First-principles data

[transition-state theory on optB88-vdW//r²SCAN+rVV10] bare copper(111), tetrakis(dimethylamido)hafnium adsorbed on a full inhibitor layer of trichloro(propyl)silane (bound by Si(nPr)Cl3 → SiC3H7Cl2* + Cl*; 2.0 per nm²), surface cell area 1.48 nm², p = 10 Pa (remark: not checked against measurements; with estimated vibrations): log10 of the equilibrium fractional coverage by the intact molecule, ignoring reactions (250 °C) = -7.2